[r2SCAN] Fe5AlSi4 (P4/mmm), (112) surface, no spin: surface energy per unit area = 2.63 J m-2
[r2SCAN] monoclinic ReWCaCsO₈ (P2/c, monoclinic): bulk modulus B0 = 39 GPa
[Boltzmann equation in r2SCAN] orthorhombic SrBaGe (Pnma, orthorhombic), temperature: 300: lattice thermal conductivity (κxx + κyy + κzz)/3 at 300 K in r2SCAN = 0.98 W/(m·K), 300 K lattice thermal conductivity (LTC) in the lowest-κ direction from r2SCAN Boltzmann transport calculations = 0.84 W/(m·K), ratio of maximum to minimum directional lattice thermal conductivity at 300 K from the Boltzmann transport equation with the r2SCAN functional = 1.28, mean relative phonon linewidth at 300 K (BTE, r2SCAN) = 2.52 %, wave-like tunneling fraction of the lattice thermal conductivity at 300 K from the Boltzmann transport equation with r2SCAN = 15.09 %
[r2SCAN] CsAl2Br6F (Pa-3): formation energy = -1.82 eV per atom
[PBEsol] orthorhombic BeRuP(012) surface (Pnma, orthorhombic) (remark: perhaps lowered by a distortion): surface energy per unit area = 0.50 J m-2
[r2SCAN+U] TaMo2O6 (P42nm): theoretical Eg = 0.94 eV
[r2SCAN] tetragonal Nd₃CaTe₄ (I4/mmm, tetragonal) (remark: 4f moments left out): magnetization M = 0.00 μB/atom
[r2SCAN] orthorhombic NiCa₂LiN₂ (Pmmm, orthorhombic): bulk modulus B0 = 89 GPa